{"formula": "VMo₃(010) slab", "sg": "Immm, No. 71", "case": "4.4 Å film", "xc": "r2SCAN+SOC", "surface energy [J/m2]": 3.01}
{"formula": "MgZrPtPd(110) slab", "sg": "F4̄3m, No. 216", "case": "9.2 Å film", "xc": "rMS-RPBEl", "remark": "doubtful: it includes the strain energy of another functional's geometry", "surface energy [J/m2]": 1.36}
{"formula": "Fe₃Al(101̄0) slab", "sg": "P6₃/mmc, No. 194", "case": "8.8 Å film", "xc": "DFT-HSE06", "remark": "doubtful: it includes the strain energy of another functional's geometry", "surface energy [J/m2]": 1.74}
{"formula": "IrCo2Al4", "sg": "R-3m", "case": "(0001) surface, 12.9 Å film", "xc": "HSE12s", "remark": "doubtful: it includes the strain energy of another functional's geometry", "surface energy [J/m2]": 1.96}